First-principles data

transition-state theory on optB88-vdW//r2SCAN+rVV10 (no better than guessing on published processes) run on bare Ru(0001) surface relative to amorphous SiO2 with 4.1 OH nm⁻², initial uptake of (ethylcyclopentadienyl)(pyrrolyl)ruthenium after the inhibitor bis(dimethylamino)dimethylsilane (100 Pa; a full layer wherever it stays), precursor at 10 Pa (remark: r2SCAN+rVV10 missed its lab check on sticking probabilities; first steps on ideal surfaces, not a film's selectivity; one patch of a glass that a learned potential made; the slab has a lower form; this approach missed its lab check on selectivity; uptake on Ru(0001) may be too high; uptake on SiO2 is rough) finished: log10 of the uptake selectivity for Ru(0001) over SiO2 (ratio of rates) at 150 °C = -1.0, log10 of the uptake selectivity for Ru(0001) over SiO2 (ratio of rates) at 250 °C = -1.9, log10 of the uptake selectivity for Ru(0001) over SiO2 (ratio of rates) at 350 °C = -2.4